Calculated properties

1. Cs$_2$Cu$_2$Cd$_2$Se$_3$S (Cm, no. 8): HSE (remark: doubtful: the cell and its end members may not have kept one structure) energy of mixing from CsCuCdSe2 and CsCuCdS2 in the Cmme structure 1.385 meV/atom
2. scandium indium nitride ScInN$_2$ (P1, no. 1), Ti-on-Sc substitution (site 3 of 3), site fraction 1/6: MACE-MPA-0 (machine-learned potential) substitution energy 0.55 eV